First-principles data

According to DFT-PBE, orthorhombic CsYZnSe3 (Cmcm) has a calculated band-gap energy of 2.13 eV. When it is measured, the band gap is 2.41 eV (orthorhombic, single crystal, (010) face).

At the DFT-HSE06 level, orthorhombic LaFeO3 shows a calculated Eg^dir of 3.64 eV.